Calculated properties

At the HSE06 level, the Va_O-W_Hf complex in monoclinic hafnium dioxide (charge +2, spin 1, on the O site with 3 Hf at a mean 2.08 Å, about C1 symmetry, nucleus: O with 1 W at 2.00 Å and 2 Hf at 2.12 to 2.14 Å, 2.0 Å from the atom with the most spin) shows a ¹⁷O Fermi contact term of -0.05 MHz, an A_dip(¹⁷O) (A∥ = A_iso + 2A_dip) of -3.66 MHz, a Voronoi spin population of the atom of 0.100 electrons and a p-orbital spin population in the atom's PAW sphere of 0.029 electrons.
According to r2SCAN+rVV10, a surface O atom (bonded to 2 Al, and to In of the adsorbate; 0.5 Å below the adsorbate-free surface's top heavy atom) beside intact adsorbed InMe3 on bare amorphous Al2O3 (coverage 0.90 per nm²) (remark: one small patch, and a learned potential made the glass; partly dissociated, with a bond stretched by over 18%; at best metastable, as a reacted form is lower) has a minimum O–Al bond length of 1.75 Å, a longest O-Al bond distance of 1.81 Å and an O–In(ads) bond length of 2.19 Å.
At the r2SCAN + harmonic transition-state theory level, interstitial fluorine diffusion in Ti2CN (No. 141) (at rest F takes a site of N and pushes that atom out, in the fastest direction, along [001], under 1 bar of F2, as if the solution stayed dilute and no compound formed) (remark: not checked against measurements; the lowest interstitial has a host atom off its site, which may take a high barrier to reach; in the undisturbed crystal it would dissolve less, bind to vacancies much more strongly and perhaps move faster; reaching this path from the most stable site may cost more) shows a base-10 logarithm of the permeability in atoms per meter per second at 100 °C of -25.5, a base-10 logarithm of the permeability in atoms per meter per second at 400 °C of -6.2 and a base-10 logarithm of the permeability in atoms per meter per second at 800 °C of 2.8.
At the RPBE ΔSCF on r2SCAN+rVV10 geometries level, a C atom (bonded to H, 2 C and Mo; C-C 1.39 to 1.42 Å, C-Mo 2.42 Å; one of 5 alike) of intact adsorbed Mo(C6H6)2 on uncovered (110) face of tungsten (coverage 0.88 per nm²) (remark: its lab check passed, but had no case like this; partly dissociated, with a bond stretched by over 18%; a charge-transfer final state, so the main line may lie higher) shows an EB(C 1s) (EF = 0, calibrated to one experimental line) of 284.99 eV.
According to TASK, interstitial Si near the interface of Si4O5N2 on Si(001) (0.3 Å into the amorphous Si4O5N2 from interface 1, bonded to 1 N + 3 Si at charge +2, bonded to 1 O + 2 Si at charge -2) (remark: one site in one model; one charge is only metastable; includes a wider rearrangement of the stack; the defect moves or rebonds away from this site; the same calculation in HSE06 missed its lab check) has an energy of the 0/-2 charge transition level above the valence-band maximum of silicon of 2.08 eV.
At the HSE06 level, a silicon dangling bond back-bonded to three N atoms with an H atom added, near the interface of Si3N4 on the polar faces of GaN (1.0 Å into the amorphous Si3N4 from interface 2, the N face, (000-1), of GaN against Si3N4) (remark: one site in one model; a lower structure may be missing; not checked against measurements) shows an energy gain on capture of a neutral H atom from vacuum (Fermi level at the GaN conduction-band minimum, positive if exothermic) of 3.95 eV.
At the PBE0-D3(BJ)/SMD//B3LYP-D4 with 12 explicit outer waters level, the acid dissociation [Y(SO4)(H2O)7]⁺ ⇌ [Y(SO4)(OH)(H2O)6] + H⁺ in water (ligand, in any protonation state: sulfate) (remark: the same calculation in ωB97M-V/SMD missed its lab check; the method's mean absolute error on like measurements is 2.2 log units) shows a −log Ka at 25 °C of 5.3.
At the HSE06 level, the P_N-Li_Ga complex in wurtzite gallium(III) nitride (charge -1, spin 1/2, about C3v symmetry, nucleus: Ga with 4 N at 1.94 to 1.95 Å, 4.72 Å from the atom with the most spin, mean of 6 alike) shows a ⁶⁹Ga quadrupolar coupling constant CQ of 1.93 MHz, a nuclear quadrupole coupling asymmetry η of 0.74, a Voronoi spin population of the atom of 0.001 electrons and a Nd↑ − Nd↓ in the atom's PAW sphere of 0.001 electrons.
According to r2SCAN-D4/SMD//B3LYP-D4, aqueous Hf-O scission with H3PO4 as the etching species (Hf(OH)3-OHf(OH)3 cluster for HfO2) (4 further explicit waters, etchant at 1 mol/L, a path on which the metal first binds the new group) (remark: this method missed its lab check; the change with temperature is unreliable; the metal has fewer neighbors than in many solids, so may react far more easily than its film; the metal may hold too few waters; ωB97M-V's barriers on metals are below measured ones; forms with a further bridge, which can be much lower, were left out) has a decadic logarithm of the Eyring–Polanyi rate per bond in s⁻¹ at 80 °C with etchant at 1 mol dm⁻³ of 5.8 and a decadic logarithm of the Eyring–Polanyi rate per bond in s⁻¹ at 160 °C with etchant at 1 mol dm⁻³ of 7.3.
At the r2SCAN+rVV10 on rev-vdW-DF2 geometries level, an ordered monolayer of C6H6O (R-OH → RO* + ½ H2, R = phenyl) on bare Au(111) (3.92 molecules per nm², 2 per cell) (remark: this kind of calculation missed its lab check; such changes were mostly too negative; without the herringbone reconstruction) shows an overlayer-induced change in work function ΔW of -0.46 eV.
At the HSE06 level, F on O's site next to Y on Hf's site in HfSiO4 (I41/amd) (charge -1, spin 1/2, about Cs symmetry, nucleus: F with 1 Si at 1.95 Å, 1 Hf at 2.34 Å and 1 Y at 2.34 Å, part of the defect, 1.95 Å from the atom with the most spin) (remark: this charge is never the stable one; in a test radical the isotropic part was over 25% off the all-electron value) shows an isotropic ¹⁹F hyperfine coupling constant of -4.14 MHz and an anisotropic ¹⁹F hyperfine constant b (A∥ = a + 2b) of 1.55 MHz.
At the r²SCAN level, Hf migration by the vacancy mechanism in W2C (P-31m) (on W's site, paired with a vacancy of W) shows a Bader charge on Hf at the saddle point of 1.69 e, a m_Hf at the TS of 0 μB, a relaxation volume at the saddle point of 2.2 Å3 and a shortest Hf–C separation in the transition-state geometry of 2.16 Å.
According to LAK on r2SCAN geometries, an In atom (neighbours O at 2.09, 2.10 and 2.13 Å; nearest metal Ga at 3.29 Å; 1.86 Å from the defect) with the most spin in its sphere at an O vacancy holding one H (charge 0; as H on metal; the missing O was bonded to 3 In and 1 Zn; nearest metals In at 1.9 Å, In at 2.4 Å, Zn at 2.5 Å, In at 2.6 Å and Zn at 3.6 Å) in amorphous In-Ga-Zn-O (In:Ga:Zn = 4:2:3) (remark: not checked against measurements; a learned potential made the glass; it may ionize in a larger cell; the isotropic part lacks core polarization; this form is never the stable one in HSE06) has a Fermi contact term for ¹¹⁵In of 7033 MHz, a principal hyperfine parameter Aii of ¹¹⁵In (smallest in magnitude) of 6930 MHz, a ¹¹⁵In HFCC (intermediate-magnitude principal component) of 6932 MHz and an A_max(¹¹⁵In) (hyperfine principal value of largest magnitude) of 7237 MHz.
At the HSE06 level, interstitial platinum diffusion in A-lanthanum(III) oxide (path: the lowest for long-range travel within one plane, charge +2) (remark: not checked against measurements) shows an activation barrier for hopping of 2.01 eV.
According to r²SCAN, the Ge_Y-Al_Y complex in C-type yttrium(III) oxide (in its lowest form at each charge) (remark: not checked against measurements) has a relaxation volume for q = -1, EF at the VBM of -7.7 Å3, a V_rel (q = -1, EF = CBM) of -12.1 Å3, a biaxial strain coefficient of the defect formation energy ((001) plane, tensile positive), lowest value over all orientations, charge state -1, Fermi energy at the valence-band edge of 42 meV/%, a maximum dE_f/dε over defect orientations for biaxial tensile strain in the (001) plane, q = -1, EF at the VBM of 98 meV/%, a strain derivative of the defect formation energy for uniaxial stress along [110] (tensile strain positive), charge state -1, EF at the VBM, minimum over defect orientations of 0 meV/% and a maximum strain derivative of the defect formation energy over orientations, uniaxial tension along [110], charge state -1, Fermi level at the VBM of 59 meV/%.
According to HSE06, a missing nitrogen atom near the interface of Al0.5Ga0.5N coherently grown on GaN(0001) (6.1 Å into the Al0.5Ga0.5N from interface 1, the Ga face, (0001), of GaN against Al0.5Ga0.5N, at a site bonded to 2 Al + 2 Ga) (remark: one site in one model) has a spin-only total magnetic moment of the supercell, charge state +2 of 1 μB, a R_min(Ga-Ga) across the vacancy (charge +2) of 3.54 Å and a peak single-atom spin from Hirshfeld population analysis, on Ga, in the +2 charge state of 0.16 μB.
At the ωB97X-D3(BJ) level, the transition state of the gas-phase ligand exchange Ti(CH3)Cl3 + Al(C2H5)3 → Ti(C2H5)Cl3 + Al(C2H5)2(CH3) (singlet path, step 2 of 2) shows an Al–C separation for the bond created by the reaction of 1.97 Å and a Mayer bond order of the Al–C bond formed in the reaction of 1.03.
According to r²SCAN, self-trapped holes (a peroxide at charge +2) in amorphous In-Zn oxide (In:Zn = 5:1) (on atoms within a few Å of an O site at the top of the valence band, originally bonded to In at 2.16 Å, In at 2.16 Å, In at 2.25 Å, In at 2.49 Å) (remark: a learned potential made the glass; not checked against measurements, and a related check on crystals missed; a single hole may be bound too weakly; one site in one model) has a (+/2+) double donor level below the conduction band of 0.93 eV and a (+/2+) double donor level above the valence band of 0.10 eV.
At the harmonic transition-state theory on optB88-vdW//rev-vdW-DF2 level, the reaction Ni(iPr-amd)2* → Ni(iPr-amd)* + iPr-amd* on Ni/Si-terminated NiSi(111) (iPr-amd: N,N'-diisopropylacetamidinate) (remark: the same calculation in rev-vdW-DF2 missed its lab check on barriers; the surface itself rearranges; no saddle was found on the path) shows a base-10 logarithm of the forward reaction rate constant in s⁻¹ at 200 °C of 5.3, a base-10 logarithm of the forward reaction rate constant in s⁻¹ at 300 °C of 6.8, a base-10 logarithm of the forward reaction rate constant in s⁻¹ at 400 °C of 7.8 and a lg(k_rev/s⁻¹) at 300 °C, site-normalised, unit coverages of -15.4.
According to harmonic transition-state theory on r2SCAN+rVV10//rev-vdW-DF2, Mo(NH3)(PF3)5* → Mo(NH3)(PF3)4* + PF3* on the Mo/N-terminated β-Mo2N(001) surface (remark: the same calculation in rev-vdW-DF2 missed its lab check on barriers; may include the slab's own magnetism; a lower path, on which other bonds change too, may exist; only an estimate, as no saddle converged) has a base-10 logarithm of the forward reaction rate constant in s⁻¹ at 200 °C of 1.7, a base-10 logarithm of the forward reaction rate constant in s⁻¹ at 300 °C of 4.0, a base-10 logarithm of the forward reaction rate constant in s⁻¹ at 400 °C of 5.5 and a lg(k_rev/s⁻¹) at 300 °C, site-normalised, unit coverages of -13.7.
At the optB88-vdW//rev-vdW-DF2 level, the elementary step Si3H8* → SiH3SiH2SiH2* + H* on CoSi(100) (Co/Si termination, CH2CHCH2 precoverage 3.4 nm⁻²) (1.17 nm² cell) (remark: the same calculation in rev-vdW-DF2 missed its lab check on clean surfaces' barriers; the layer rearranges into a higher form than its reference, and a lower one may exist; it may split as it lands; the top lies below the separated reactants or products) shows an activation energy (Ea) relative to the adsorbed reactant state of 0.08 eV.
According to HSE06, Fe on Zr's site in monoclinic ZrO2 (P21/c) (charge -1, 5 unpaired electrons) has a separation between iron and its 4th closest neighboring oxygen atom of 2.15 Å, a k_stretch(Fe–O) for the 4th nearest O of -0.9 eV/Å², a separation between iron and its 5th closest neighboring oxygen atom of 2.18 Å, a k_stretch(Fe–O) for the 5th nearest O of -0.9 eV/Å², a separation between iron and its 6th closest neighboring oxygen atom of 2.31 Å and a k_stretch(Fe–O) for the 6th nearest O of -2.7 eV/Å².
According to ωB97M-V/C-PCM//B3LYP-D4, aqueous W-O scission with H3PO4 as the etching species (WO2(OH)-OWO2OH cluster for WO3) (6 further explicit waters, etchant at 1 mol/L, a path on which the metal first binds the new group) (remark: this method missed its lab check; includes the metal's uptake of water; the metal may hold too few waters; forms with a further bridge, which can be much lower, were left out) has a reactant-complex free energy at 25 °C, referenced to the free reactants of -99.1 kJ/mol, a Gibbs energy of activation Δ‡G for TS1 measured from the isolated reactants (formation of the W-O bond, 25 °C) of -66.2 kJ/mol, a relative free energy of the pre-cleavage intermediate carrying a new non-aqua ligand on the metal (25 °C, sum of isolated reactants set to zero) of -109.4 kJ/mol and a relative Gibbs energy of the post-reaction complex (25 °C, separated reactants as zero) of -89.0 kJ/mol.
According to harmonic transition-state theory on r2SCAN+rVV10//rev-vdW-DF2, the reaction Ti(cyclo[CCHCHCHCH])Cl3* → TiCl3* + cyclo[CCHCHCHCH]* on Si-terminated C49-TiSi2(021) (axes a < c < b) (remark: the same calculation in rev-vdW-DF2 missed its lab check on barriers; the saddle has no imaginary mode on a rigid slab; a much lower path may exist; DFT didn't follow the whole path) has a base-10 logarithm of the forward reaction rate constant in s⁻¹ at 200 °C of -0.3, a base-10 logarithm of the forward reaction rate constant in s⁻¹ at 300 °C of 2.0 and a base-10 logarithm of the forward reaction rate constant in s⁻¹ at 400 °C of 3.7.